- platinum nickel oxide Pt3NiO8 (space group R-3m), nanosheet, 1 layer: PBEsol+DMFT max. long-lived d moment (PM state) 0.153 Bohr magnetons, highest instantaneous on-site magnetic moment of the d electrons 1.226 Bohr magnetons
- Mn-Co-Sn-Pb compound Mn4Co8SnPb3 (space group Pm-3m): PBEsol+DMFT max. long-lived d moment (PM state) 3.634 Bohr magnetons, highest instantaneous on-site magnetic moment of the d electrons 3.765 Bohr magnetons
- Fe3Ir8 (space group C2/m): PBEsol+DMFT max. long-lived d moment (PM state) 1.174 Bohr magnetons, highest instantaneous on-site magnetic moment of the d electrons 2.149 Bohr magnetons, quasi-particle mass in units of the bare band mass 1.796
- yttrium iron germanide YFe4Ge2 (space group P42/mnm), (100) surface, 7.1 Å film: PBEsol+DMFT max. long-lived d moment (PM state) 1.796 Bohr magnetons, highest instantaneous on-site magnetic moment of the d electrons 2.356 Bohr magnetons
- Ca-Mn-Al compound CaMn4Al8 (space group I4/mmm), neutral V_Mn defect, 26-atom cell: PBEsol+DMFT max. long-lived d moment (PM state) 1.495 Bohr magnetons, highest instantaneous on-site magnetic moment of the d electrons 2.390 Bohr magnetons
- titanium niobium nitride TiNb2N3 (space group P-6m2), C_N defect (next to 6 Nb), 1 in 12: PBEsol+DMFT max. long-lived d moment (PM state) 0.220 Bohr magnetons, highest instantaneous on-site magnetic moment of the d electrons 1.591 Bohr magnetons
- CrRuIrGa (space group F-43m), (110) surface, 6.3 Å film: PBEsol+DMFT (remark: not the ground state) max. long-lived d moment (PM state) 2.978 Bohr magnetons, highest instantaneous on-site magnetic moment of the d electrons 3.338 Bohr magnetons
- Ti-In compound Ti4In, (010)-oriented film, about 8 Å thick ({001} on the underlying tetragonal axes): PBEsol+DMFT max. long-lived d moment (PM state) 0.501 Bohr magnetons, highest instantaneous on-site magnetic moment of the d electrons 1.774 Bohr magnetons, quasi-particle mass in units of the bare band mass 1.326
- Mn3Co (space group P4/mmm), (110) surface, 7.9 Å film: PBEsol+DMFT max. long-lived d moment (PM state) 3.459 Bohr magnetons, highest instantaneous on-site magnetic moment of the d electrons 3.636 Bohr magnetons
- CrIr4, (110) film, about 8 Å thick ({210} on the underlying cubic axes), with Ni for the outermost Ir: PBEsol+DMFT max. long-lived d moment (PM state) 1.287 Bohr magnetons, highest instantaneous on-site magnetic moment of the d electrons 2.439 Bohr magnetons, quasi-particle mass in units of the bare band mass 1.743
- molybdenum manganese boride MoMn2B4 (space group Immm): PBEsol+DMFT max. long-lived d moment (PM state) 1.476 Bohr magnetons, highest instantaneous on-site magnetic moment of the d electrons 2.338 Bohr magnetons
- monoclinic NiCo2Se4 (space group C2/m), (001) surface, 5.3 Å film: PBEsol+DMFT max. long-lived d moment (PM state) 0.347 Bohr magnetons, highest instantaneous on-site magnetic moment of the d electrons 1.501 Bohr magnetons, quasi-particle mass in units of the bare band mass 1.367
- Y-Fe-Ga compound Y2FeGa6 (space group Fm-3m), (111) surface, 19.8 Å film: PBEsol+DMFT max. long-lived d moment (PM state) 1.375 Bohr magnetons, highest instantaneous on-site magnetic moment of the d electrons 2.081 Bohr magnetons, quasi-particle mass in units of the bare band mass 2.052
- PdAsO4(110) surface (space group I41md), 4.6 Å film: PBEsol+DMFT max. long-lived d moment (PM state) 0.823 Bohr magnetons, highest instantaneous on-site magnetic moment of the d electrons 1.227 Bohr magnetons
- rubidium manganese iodide Rb2MnI6 (space group Fm-3m), neutral Rb_i defect, 36-atom cell: PBEsol+DMFT max. long-lived d moment (PM state) 3.952 Bohr magnetons, highest instantaneous on-site magnetic moment of the d electrons 4.094 Bohr magnetons
- ordered NiSe1.5S0.5 (space group C2/m), nanosheet, 1 layer: PBEsol+DMFT max. long-lived d moment (PM state) 0.049 Bohr magnetons, highest instantaneous on-site magnetic moment of the d electrons 1.105 Bohr magnetons, quasi-particle mass in units of the bare band mass 1.090
- Y2Rh2In (space group Immm), (010) surface, 5.8 Å film: PBEsol+DMFT max. long-lived d moment (PM state) 0.051 Bohr magnetons, highest instantaneous on-site magnetic moment of the d electrons 1.196 Bohr magnetons, quasi-particle mass in units of the bare band mass 1.039
- Fe-Rh-Pt compound Fe5RhPt2 (space group I4/mmm): PBEsol+DMFT max. long-lived d moment (PM state) 2.165 Bohr magnetons, highest instantaneous on-site magnetic moment of the d electrons 2.576 Bohr magnetons
- Ta2RuCN2 (space group Pm): PBEsol+DMFT max. long-lived d moment (PM state) 0.207 Bohr magnetons, highest instantaneous on-site magnetic moment of the d electrons 1.576 Bohr magnetons, quasi-particle mass in units of the bare band mass 1.134
- VSn2S4Se2 (space group C2/m): PBEsol+DMFT max. long-lived d moment (PM state) 1.091 Bohr magnetons, highest instantaneous on-site magnetic moment of the d electrons 1.936 Bohr magnetons, quasi-particle mass in units of the bare band mass 1.919
- CsMnCl3 (space group Pm-3m), neutral Cl-on-Mn antisite, 30-atom cell: PBEsol+DMFT max. long-lived d moment (PM state) 4.840 Bohr magnetons, highest instantaneous on-site magnetic moment of the d electrons 4.856 Bohr magnetons
- Hf3Ti4C2N5 (space group R3m), O substituting for N (site 2 of 5), 20% O: PBEsol+DMFT max. long-lived d moment (PM state) 0.201 Bohr magnetons, highest instantaneous on-site magnetic moment of the d electrons 1.498 Bohr magnetons
- wurtzite ZnTe (space group P63mc), Fe_Zn defect, 12.5% Fe: PBEsol+DMFT max. long-lived d moment (PM state) 3.847 Bohr magnetons, highest instantaneous on-site magnetic moment of the d electrons 3.874 Bohr magnetons
- Fe-Ni compound Fe3Ni (space group P2/m), Co_Fe defect (8-fold site), 8.33% Co: PBEsol+DMFT max. long-lived d moment (PM state) 2.124 Bohr magnetons, highest instantaneous on-site magnetic moment of the d electrons 2.526 Bohr magnetons
- thallium iron bromide TlFeBr3 (space group Pnma): PBEsol+DMFT max. long-lived d moment (PM state) 3.852 Bohr magnetons, highest instantaneous on-site magnetic moment of the d electrons 3.872 Bohr magnetons
- MnPdPtO6 (space group P312): PBEsol+DMFT max. long-lived d moment (PM state) 2.976 Bohr magnetons, highest instantaneous on-site magnetic moment of the d electrons 3.166 Bohr magnetons
- Mn-Pd-Ga compound MnPd2Ga, (100)-oriented film, about 8 Å thick ({110} on the underlying tetragonal axes): PBEsol+DMFT max. long-lived d moment (PM state) 4.092 Bohr magnetons, highest instantaneous on-site magnetic moment of the d electrons 4.151 Bohr magnetons
- Mn-Ir-Ga compound Mn2IrGa (space group P4/mmm): PBEsol+DMFT (remark: not the ground state) max. long-lived d moment (PM state) 2.931 Bohr magnetons, highest instantaneous on-site magnetic moment of the d electrons 3.238 Bohr magnetons
- FePd8 (space group I4/mmm): PBEsol+DMFT max. long-lived d moment (PM state) 3.092 Bohr magnetons, highest instantaneous on-site magnetic moment of the d electrons 3.189 Bohr magnetons
- manganese cobalt germanide MnCo2Ge (space group Fm-3m), Mg_Ge defect, 1 in 8: PBEsol+DMFT max. long-lived d moment (PM state) 3.359 Bohr magnetons, highest instantaneous on-site magnetic moment of the d electrons 3.546 Bohr magnetons
- Ti-Ir-Al compound TiIrAl3 (space group Pm-3m), neutral B_i defect, 30-atom cell: PBEsol+DMFT max. long-lived d moment (PM state) 0.611 Bohr magnetons, highest instantaneous on-site magnetic moment of the d electrons 1.754 Bohr magnetons
- Pb2CuO2F2 (space group Fmmm): PBEsol+DMFT max. long-lived d moment (PM state) 0.751 Bohr magnetons, highest instantaneous on-site magnetic moment of the d electrons 0.909 Bohr magnetons